{"compound": "wurtzite Al0.75Sc0.25N with Ga on 16.7% of the cation sites", "system": "(0001) film at +2% biaxial strain, one quasi-random Al28Sc12Ga8N48 cell", "method": "DFT-PBEsol", "remark": "the same calculation in r2SCAN+rVV10 missed its lab check", "ε∞ (E ⊥ c)": 5.46, "εzz^∞ (z ∥ c)": 5.74}
{"compound": "wurtzite AlN alloyed with Sc at 41.7% of cation sites, where Sc-containing and Sc-free basal cation planes alternate", "system": "stress-free, Al28Sc20N48 cell", "method": "DFT-r2SCAN", "remark": "the same calculation in r2SCAN+rVV10 missed its lab check", "ε∞ (E ⊥ c)": 5.22, "εzz^∞ (z ∥ c)": 5.24}
{"compound": "wurtzite GaN with Gd on 16.7% of the cation sites", "system": "(0001) film at 0% biaxial strain, one quasi-random Ga40Gd8N48 cell", "method": "r2SCAN+rVV10", "remark": "this method missed its lab check", "ε∞ (E ⊥ c)": 5.89, "εzz^∞ (z ∥ c)": 5.98}
{"compound": "w-AlN with 16.7% B on the cation sublattice, ordered as complete columns parallel to c", "system": "stress-free, Al40B8N48 cell", "method": "DFT (LDA)", "remark": "the same calculation in r2SCAN+rVV10 missed its lab check", "ε∞ (E ⊥ c)": 4.58, "εzz^∞ (z ∥ c)": 4.78}
{"compound": "wurtzite ZnO co-doped with Li (16.7% of cation sites) and In (16.7% of cation sites)", "system": "stress-free, one quasi-random Zn32Li8In8O48 cell", "method": "DFT-PBEsol", "remark": "the same calculation in r2SCAN+rVV10 missed its lab check; the gap is narrow, which makes responses unsure", "ε∞ (E ⊥ c)": 5.57, "εzz^∞ (z ∥ c)": 5.78}
{"compound": "wurtzite GaN co-doped with Zn (4.17% of cation sites) and Sn (4.17% of cation sites)", "system": "stress-free, one quasi-random Ga44Zn2Sn2N48 cell", "method": "r2SCAN+rVV10", "remark": "this method missed its lab check", "ε∞ (E ⊥ c)": 5.53, "εzz^∞ (z ∥ c)": 5.70}
{"compound": "wurtzite Al0.83Sc0.17N with Lu on 2.08% of the cation sites", "system": "stress-free, one quasi-random Al39Sc8LuN48 cell", "method": "DFT-r2SCAN", "remark": "the same calculation in r2SCAN+rVV10 missed its lab check", "ε∞ (E ⊥ c)": 4.64, "εzz^∞ (z ∥ c)": 4.83}
{"compound": "wurtzite Ga0.75Sc0.25N containing 8.33 at.% indium relative to total cations", "system": "stress-free, one quasi-random Ga32Sc12In4N48 cell", "method": "r2SCAN+rVV10", "remark": "this method missed its lab check", "ε∞ (E ⊥ c)": 5.78, "εzz^∞ (z ∥ c)": 5.96}
{"compound": "wurtzite AlN with In on 8.33% of the cation sites and Lu on 8.33% of the cation sites", "system": "stress-free, one quasi-random Al40In4Lu4N48 cell", "method": "r2SCAN+rVV10", "remark": "this method missed its lab check", "ε∞ (E ⊥ c)": 4.62, "εzz^∞ (z ∥ c)": 4.80}
{"compound": "wurtzite AlN co-doped with Mg (25% of cation sites) and Si (25% of cation sites)", "system": "stress-free, one quasi-random Al24Mg12Si12N48 cell", "method": "DFT (LDA)", "remark": "the same calculation in r2SCAN+rVV10 missed its lab check", "ε∞ (E ⊥ c)": 4.53, "εzz^∞ (z ∥ c)": 4.73}
{"compound": "wurtzite GaN containing 33.3 at.% gadolinium relative to total cations", "system": "(0001) film at -3% biaxial strain, one quasi-random Ga32Gd16N48 cell", "method": "DFT-r2SCAN", "remark": "the same calculation in r2SCAN+rVV10 missed its lab check", "ε∞ (E ⊥ c)": 6.20, "εzz^∞ (z ∥ c)": 6.31}
{"compound": "wurtzite GaN with Sc on 16.7% of the cation sites", "system": "(0001) film at +3% biaxial strain, one quasi-random Ga40Sc8N48 cell", "method": "DFT-r2SCAN", "remark": "the same calculation in r2SCAN+rVV10 missed its lab check", "ε∞ (E ⊥ c)": 5.80, "εzz^∞ (z ∥ c)": 5.83}